DFT results

Within r2SCAN+rVV10, orthorhombic Rb2BeSnTe4 [Fddd] is found to have a magnitude of CQ(Be) of 0.097 MHz, a highest Be NQR frequency of 0.053 MHz, a main component Vzz of the EFG tensor at Sn of -0.68 ×10²¹ V/m², a Sn-site field-gradient asymmetry parameter of 0.63, a main component Vzz of the EFG tensor at Te of 41.9 ×10²¹ V/m² and a Te-site field-gradient asymmetry parameter of 0.64.

Within DFT-r2SCAN, orthorhombic HoIrSi [Pnma] is found to have a bulk modulus of 159 GPa.

Within r2SCAN+rVV10, cubic Nd4Bi3 [I-43d] is found to have a ΔHf of -1.05 eV/atom.

Th5Sb4As [R-3m] was studied in r2SCAN+rVV10, where its barycentre of the filled part of the Sb 5p band referenced to the Fermi energy equals -2.98 eV, its 4s-projected electron count per As site in the occupied bands equals 1.4, its barycentre of the filled part of the As 4s band referenced to the Fermi energy equals -11.20 eV, its 4p-projected electron count per As site in the occupied bands equals 3.6 and its barycentre of the filled part of the As 4p band referenced to the Fermi energy equals -3.36 eV.